1. Si-I, O-Al pair (O_i–Al_Si), most stable geometry for each charge state: DFT (r2SCAN) (remark: one charge would lose its carrier to a band) (+1/-1) thermodynamic transition level above the valence band edge -0.02 eV, pressure derivative of the (+1/-1) level position above the valence-band maximum 23 meV/GPa, pressure coefficient of EC − ε(+1/-1) -40 meV/GPa
2. ordered Hf0.5Zr0.5O2 (Cmmm, No. 65), Au-for-Hf substitution (Au_Hf): G₀W₀@r²SCAN + r²SCAN relaxation energies (remark: spin-orbit coupling matters here, and is left out; less sure for a partly filled d or f shell; the host's gap may be too narrow; not converged with the cell's size; not checked against measurements) (-1/-2) thermodynamic transition level above the valence band edge 2.79 eV, (-2/-3) thermodynamic transition level above the valence band edge 3.29 eV
3. anatase TiO2 (I41/amd), Ba on Ti's site: DD-RSH-CAM (0/-2) thermodynamic transition level above the valence band edge 2.70 eV, (0/-2) thermodynamic transition level below the conduction band edge 1.96 eV
4. wurtzite AlN (P6_3mc, No. 186), Li-for-Al substitution (Li_Al), most stable geometry for each charge state: DFT (r2SCAN) (remark: not checked against measurements) (0/-1) thermodynamic transition level above the valence band edge 0.66 eV, pressure derivative of the (0/-1) level position above the valence-band maximum -4 meV/GPa, pressure coefficient of EC − ε(0/-1) 46 meV/GPa
5. wurtzite GaN, Mo interstitial (Mo_i), spin magnetic moments of 0 and 1 μB in charge states +4 and +3, respectively, metastable in charge state +3: hybrid DFT (HSE06) (+4/+3) thermodynamic transition level above the valence band edge 1.03 eV, (+4/+3) thermodynamic transition level below the conduction band edge 2.19 eV
6. free-standing 2H-MoSe2 monolayer with Cu at the Se site: r²SCAN+rVV10 (remark: such values missed their lab check) (+1/0) thermodynamic transition level above the valence band edge 0.38 eV, (+1/0) thermodynamic transition level below the conduction band edge 1.19 eV, charge-state transition energy E(+1/0) on the absolute vacuum scale -5.20 eV, (0/-1) thermodynamic transition level above the valence band edge 1.24 eV, (0/-1) thermodynamic transition level below the conduction band edge 0.33 eV, charge-state transition energy E(0/-1) on the absolute vacuum scale -4.34 eV
7. β-SiC, Pd-for-C substitution (Pd_C): r²SCAN with HSE06 band edges (remark: less sure for a partly filled d or f shell) (+2/+1) thermodynamic transition level above the valence band edge 1.75 eV, (+2/+1) thermodynamic transition level below the conduction band edge 0.47 eV, (+1/0) thermodynamic transition level above the valence band edge 2.11 eV, (+1/0) thermodynamic transition level below the conduction band edge 0.12 eV
8. an adatom of O on free-standing monolayer 1T-SnSe2: r²SCAN+rVV10 with spin–orbit coupling (remark: the same atoms are lower as another defect; one charge is never the lowest in HSE06 (negative U); such values missed their lab check) (+2/+1) thermodynamic transition level above the valence band edge -0.37 eV, (+2/+1) thermodynamic transition level below the conduction band edge 1.45 eV, charge-state transition energy E(+2/+1) on the absolute vacuum scale -6.66 eV, (+1/0) thermodynamic transition level above the valence band edge -0.19 eV, (+1/0) thermodynamic transition level below the conduction band edge 1.27 eV, charge-state transition energy E(+1/0) on the absolute vacuum scale -6.49 eV
9. β-Si3N4, Zr-for-Si substitution (Zr_Si), μ_tot(q = 0) = 0 μB, μ_tot(q = -1) = 1 μB: hybrid DFT (HSE06) (0/-1) thermodynamic transition level above the valence band edge 4.47 eV, (0/-1) thermodynamic transition level below the conduction band edge 1.30 eV
10. α-Al2O3 (R-3c), P on Al's site, net spin 1 μB at charge -3 and 0 μB at charge -4: DFT (r2SCAN) (remark: one charge is never the lowest (negative U); an unsure charge correction; this method missed its lab check) (-3/-4) thermodynamic transition level above the valence band edge 6.39 eV, (-3/-4) thermodynamic transition level below the conduction band edge 0.76 eV
11. single Cl vacancy in a freestanding BiOCl monolayer: hybrid DFT (HSE06) (remark: one charge is never the lowest in HSE06 (negative U); such values missed their lab check) (+1/0) thermodynamic transition level above the valence band edge 3.56 eV, (+1/0) thermodynamic transition level below the conduction band edge 0.21 eV, charge-state transition energy E(+1/0) on the absolute vacuum scale -4.61 eV, (0/-1) thermodynamic transition level above the valence band edge 3.19 eV, (0/-1) thermodynamic transition level below the conduction band edge 0.58 eV, charge-state transition energy E(0/-1) on the absolute vacuum scale -4.99 eV
12. B-Ta2O5 (C2/c), interstitial Al: r²SCAN with HSE06 band edges + a polaron self-interaction correction (remark: a lower state may be missing; the host's gap is unsure) (+3/+2) thermodynamic transition level above the valence band edge 4.04 eV, (+3/+2) thermodynamic transition level below the conduction band edge 0.71 eV
13. c-BN, Ti interstitial (Ti_i): r²SCAN with HSE06 band edges (remark: a lower state may be missing; not converged with the cell's size; less sure for a partly filled d or f shell; the host's gap may be too narrow) (0/-1) thermodynamic transition level above the valence band edge 5.32 eV, (0/-1) thermodynamic transition level below the conduction band edge 0.47 eV
14. alpha-quartz SiO2 (P3221), Mg on Si's site next to interstitial H, net spin 1 μB at charge -2 and 0 μB at charge -3: HISS (remark: one charge is never the lowest (negative U); the pair isn't bound at some charges; an unsure charge correction; this method missed its lab check) (-2/-3) thermodynamic transition level above the valence band edge 7.05 eV, (-2/-3) thermodynamic transition level below the conduction band edge 1.92 eV
15. InGaZnO4 (P2/m), vacancy of Ga next to interstitial H, with its cations ordered, net spin 1 μB at charge +1 and 0 μB at charge 0: hybrid DFT (HSE06) (remark: one charge is never the lowest (negative U)) (+1/0) thermodynamic transition level above the valence band edge 1.43 eV, (+1/0) thermodynamic transition level below the conduction band edge 1.59 eV
16. Ba on Mo's site in free-standing monolayer 2H-MoS2: r²SCAN+rVV10 with spin–orbit coupling (remark: the same atoms are lower as another defect; such values missed their lab check) (+1/0) thermodynamic transition level above the valence band edge 0.07 eV, (+1/0) thermodynamic transition level below the conduction band edge 1.66 eV, charge-state transition energy E(+1/0) on the absolute vacuum scale -6.06 eV, (0/-1) thermodynamic transition level above the valence band edge 1.02 eV, (0/-1) thermodynamic transition level below the conduction band edge 0.71 eV, charge-state transition energy E(0/-1) on the absolute vacuum scale -5.10 eV
17. freestanding WSi2N4 monolayer with one inner N atom replaced by O: dielectric-dependent range-separated hybrid r²SCAN (remark: such values missed their lab check) (+1/-1) thermodynamic transition level above the valence band edge 2.22 eV, (+1/-1) thermodynamic transition level below the conduction band edge 1.04 eV, charge-state transition energy E(+1/-1) on the absolute vacuum scale -3.57 eV
18. Nb on W's site beside N on Se's site in free-standing monolayer 2H-WSe2: hybrid DFT (HSE06) (remark: such values missed their lab check) (0/-1) thermodynamic transition level above the valence band edge 0.77 eV, (0/-1) thermodynamic transition level below the conduction band edge 1.30 eV, charge-state transition energy E(0/-1) on the absolute vacuum scale -4.70 eV, (-1/-2) thermodynamic transition level above the valence band edge 1.79 eV, (-1/-2) thermodynamic transition level below the conduction band edge 0.29 eV, charge-state transition energy E(-1/-2) on the absolute vacuum scale -3.69 eV
19. monoclinic HfO2, Ta-for-Hf substitution (Ta_Hf): DD-RSH-CAM (remark: spin-orbit coupling matters here, and is left out; less sure for a partly filled d or f shell; this method missed its lab check) (+1/0) thermodynamic transition level above the valence band edge 5.21 eV, (+1/0) thermodynamic transition level below the conduction band edge 1.57 eV, (0/-1) thermodynamic transition level above the valence band edge 5.85 eV, (0/-1) thermodynamic transition level below the conduction band edge 0.93 eV
20. diamond (C), Ge–vacancy pair (Vac_C–Ge_C), μ_tot(q = -1) = 1 μB, μ_tot(q = -2) = 0 μB: DD-r²SCAN (-1/-2) thermodynamic transition level above the valence band edge 2.87 eV, (-1/-2) thermodynamic transition level below the conduction band edge 2.72 eV
21. zinc-blende InP, Au-for-In substitution (Au_In): hybrid DFT (HSE06) (remark: spin-orbit coupling matters here, and is left out; may be too deep; less sure for a partly filled d or f shell) (0/-1) thermodynamic transition level above the valence band edge 0.46 eV, (0/-1) thermodynamic transition level below the conduction band edge 0.95 eV, (-1/-2) thermodynamic transition level above the valence band edge 0.88 eV, (-1/-2) thermodynamic transition level below the conduction band edge 0.54 eV
22. rutile SnO2 (P42/mnm), Nb on Sn's site: r²SCAN with HSE06 band edges + a polaron self-interaction correction (remark: less sure for a partly filled d or f shell; the host's gap may be too narrow; this method missed its lab check) (+1/0) thermodynamic transition level above the valence band edge 2.75 eV, (+1/0) thermodynamic transition level below the conduction band edge 0.10 eV
23. hexagonal La2O3 (P-3m1), Mo on La's site: hybrid DFT (HSE06) (remark: less sure for a partly filled d or f shell; r2SCAN misplaces the host's 4f levels; the host's gap may be too narrow) (+3/+2) thermodynamic transition level above the valence band edge 2.35 eV, (+3/+2) thermodynamic transition level below the conduction band edge 2.93 eV, (+2/+1) thermodynamic transition level above the valence band edge 3.21 eV, (+2/+1) thermodynamic transition level below the conduction band edge 2.07 eV, (+1/-1) thermodynamic transition level above the valence band edge 3.71 eV, (+1/-1) thermodynamic transition level below the conduction band edge 1.56 eV
24. an extra Cu atom in amorphous SiO2, mean over cells' lowest sites: DFT (r2SCAN) (remark: not checked against measurements; a learned potential made the glass) (+2/+1) thermodynamic transition level above the valence band edge 0.27 eV, (+1/-1) thermodynamic transition level above the valence band edge 4.30 eV
25. Al7BN8 (Cm, No. 8), Sb-for-Al substitution (Sb_Al), ordered-alloy cell, site 4b, N coordination number 4, mean interatomic distance to these N atoms 1.90 Å: hybrid DFT (HSE06) (remark: a charge may not be stable; the host's gap may be too narrow) (+2/+1) thermodynamic transition level above the valence band edge 2.76 eV, (+2/+1) thermodynamic transition level below the conduction band edge 2.30 eV, (+1/0) thermodynamic transition level above the valence band edge 2.78 eV, (+1/0) thermodynamic transition level below the conduction band edge 2.27 eV
26. zinc-blende Ge0.5Si0.5, Au-for-Ge substitution (Au_Ge): DD-RSH-CAM (remark: spin-orbit coupling matters here, and is left out; less sure for a partly filled d or f shell; a charge may not be stable) (-1/-2) thermodynamic transition level above the valence band edge 0.95 eV, (-1/-2) thermodynamic transition level below the conduction band edge 0.06 eV
27. ordered Ga0.125Al0.875N (Cm, No. 8), Er-for-Ga substitution (Er_Ga), ordered alloy: DD-RSH-CAM (remark: 4f levels left out) (+1/0) thermodynamic transition level above the valence band edge 0.67 eV, (+1/0) thermodynamic transition level below the conduction band edge 5.31 eV
28. interstitial O in amorphous In-Zn-O with an In/Zn atomic ratio of 1/5, at a site where it rests at charge 0 as a peroxide ion, with O bonded to Zn at 1.96 Å, Zn at 2.01 Å, Zn at 2.17 Å, and O bonded to Zn at 2.05 Å, In at 2.20 Å: hybrid DFT (HSE06) (remark: a learned potential made the glass; not checked against measurements, and a related check on crystals missed; one site in one model) (0/-2) thermodynamic transition level above the valence band edge 1.39 eV
29. a vacancy of W in free-standing monolayer 2H-WTe2: r²SCAN+rVV10 with spin–orbit coupling (remark: such values missed their lab check) (-1/-2) thermodynamic transition level above the valence band edge 1.21 eV, (-1/-2) thermodynamic transition level below the conduction band edge -0.35 eV, charge-state transition energy E(-1/-2) on the absolute vacuum scale -3.38 eV
30. interstitial O in amorphous In-Ga-Zn oxide (In:Ga:Zn = 3:1:1), at a site where it rests at charge 0 as a peroxide ion, with O bonded to In at 2.19 Å, In at 2.25 Å, and O bonded to Zn at 2.05 Å, In at 2.23 Å: hybrid DFT (HSE06) (remark: a learned potential made the glass; not checked against measurements, and a related check on crystals missed; one site in one model; includes a lasting rearrangement of the glass) (0/-2) thermodynamic transition level above the valence band edge 1.57 eV
31. coplanar P_S–V_S defect pair in 2D 2H-WS2 (free-standing monolayer): hybrid DFT (HSE06) (remark: such values missed their lab check) (+1/0) thermodynamic transition level above the valence band edge -0.25 eV, (+1/0) thermodynamic transition level below the conduction band edge 2.61 eV, charge-state transition energy E(+1/0) on the absolute vacuum scale -6.37 eV, (0/-1) thermodynamic transition level above the valence band edge 0.74 eV, (0/-1) thermodynamic transition level below the conduction band edge 1.63 eV, charge-state transition energy E(0/-1) on the absolute vacuum scale -5.38 eV
32. substitutional nitrogen impurity (N_O) in amorphous In-Ga-Zn-O of composition In:Ga:Zn = 4:1:1, O site, original bond lengths 1.98 Å (Ga) and 2.11, 2.23, 2.43 Å (In): DFT (r2SCAN) (remark: a learned potential made the glass; not checked against measurements, and a related check on crystals missed; one site in one model) (+1/-1) thermodynamic transition level above the valence band edge 0.84 eV